Computed values

formula  space group  case  theory  remark  result
tungsten mononitride (WN)  Pm-3m  Pd_i  PBEsol on r²SCAN geometries  not checked against measurements; it pushes an atom of W off its site  solution energy (against bulk Pd) 3.45 eV
VN  P-6m2  Cl trapped at a vacancy of V, Cl next to 6 N and 3 V, including the vacancy's formation, Cl taken from Cl2 gas, removed V referred to the pure element  PBEsol on rescaled r²SCAN geometries  not checked against measurements  solution energy (without zero-point energy) 9.03 eV; solution energy (with zero-point energy from r2SCAN) 9.06 eV